Simulation summary

the (21-31) boundary between twin-related grains of WC-type TaN was studied in r2SCAN, where its shortest N-N distance equals 2.81 Å, its shortest N-Ta distance equals 2.02 Å and its shortest Ta-Ta distance equals 2.75 Å. Within r2SCAN, the Σ83 (119)[1-10] symmetric tilt grain boundary in rock-salt ZrN is found to have a shortest N-N distance of 2.97 Å, a shortest N-Zr distance of 2.02 Å and a shortest Zr-Zr distance of 3.11 Å. the Σ3 (111)[1-10] symmetric tilt grain boundary in rock-salt TiN was studied in r2SCAN, where its shortest N-N distance equals 2.59 Å, its shortest N-Ti distance equals 2.10 Å and its shortest Ti-Ti distance equals 2.97 Å.